According to r2SCAN meta-GGA, Hf substituting for Ni in B2 NiMn [Pm-3m] (1 in 16) has a unit cell dimension a of 2.939 Å, a mean distance between the dopant and its 8 nearest neighbours of 2.610 Å and a change in cell volume per atom of 2.002 %.
According to r2SCAN meta-GGA, the Sc_Hf defect in AlAuNiHf [#164] (1 out of 8) has a unit cell dimension a of 4.240 Å, a unit-cell edge length c of 8.346 Å, a d_avg (doped site to nearest atom) of 2.548 Å and a change in cell volume per atom of 0.047 %.
At the r2SCAN meta-GGA level, In7MgSr2 [#115] shows a unit cell dimension a of 4.795 Å and a unit-cell edge length c of 12.42 Å.
At the r2SCAN meta-GGA level, the Co_Rh defect in InRh3Mg3 [#166] (8.33% Co-doped) shows a unit cell dimension a of 8.786 Å, a unit-cell edge length c of 5.354 Å, a mean distance between the dopant and its 8 nearest neighbours of 2.669 Å and a change in cell volume per atom of -0.669 %.